DFT results

ordered Cd0.2Zn0.8Se0.2Te0.8 (11-20) surface (R3m, No. 160), 6.4 Å film | PET-OMat-S+D3(BJ) (machine-learned potential) | specific surface energy 0.4 J/m²
cobalt phosphosulphide (110) surface (Pmn2_1, No. 31), 13.3 Å film | GGA-PBEsol | specific surface energy 1.1 J/m²